harmonic transition-state theory on r2SCAN+rVV10//rev-vdW-DF2 run on bond scission of adsorbed MoOI₃ that gives MoOI₂* and I* on molybdenum (110) (remark: the same calculation in rev-vdW-DF2 missed its lab check on barriers; the barrier may be too low, as DFT didn't follow the whole path) finished: log10 of the forward rate constant in s⁻¹ (200 °C) = 9.5, log10 of the forward rate constant in s⁻¹ (300 °C) = 10.0, log10 of the forward rate constant in s⁻¹ (400 °C) = 10.4, log10 of the backward rate constant in s⁻¹ (300 °C, per site at unit coverages) = 8.1
harmonic transition-state theory on RPBE//rev-vdW-DF2 run on reaction Ru(Me-amd)2(CO)2* → Ru(CH3NC(CH3)NCH2)(Me-amd)(CO)2* + H* on Ru(10-15), Me-amd: N,N'-dimethylacetamidinate (remark: DFT didn't follow the whole path) finished: log10 of the forward rate constant in s⁻¹ (200 °C) = 5.2, log10 of the forward rate constant in s⁻¹ (300 °C) = 6.6, log10 of the forward rate constant in s⁻¹ (400 °C) = 7.7, log10 of the backward rate constant in s⁻¹ (300 °C, per site at unit coverages) = 3.0, log10 of the reaction probability per collision from the gas (300 °C) = -2.1
harmonic transition-state theory on rev-vdW-DF2 run on bond scission of adsorbed CF₄ that gives CF₃* and F* on rhodium (111) (remark: this method missed its lab check on barriers) finished: log10 of the forward rate constant in s⁻¹ (200 °C) = -7.6, log10 of the forward rate constant in s⁻¹ (300 °C) = -3.9, log10 of the forward rate constant in s⁻¹ (400 °C) = -1.2, log10 of the backward rate constant in s⁻¹ (300 °C, per site at unit coverages) = -5.2, log10 of the reaction probability per collision from the gas (300 °C) = -17.3